Q: What does r²SCAN on HSE06 geometries give for Sc at an interstitial site (Sc_i) in Si (charge +2, spin 1/2, about C3v symmetry, nucleus: Si with 4 Si at 2.35 Å, 5.97 Å from the atom with the most spin, mean of 3 alike) (remark: the isotropic part lacks core polarization)?
A: The isotropic ²⁹Si hyperfine parameter A_iso is -14.4 MHz and the b(²⁹Si) (A∥ = a + 2b) is -0.63 MHz.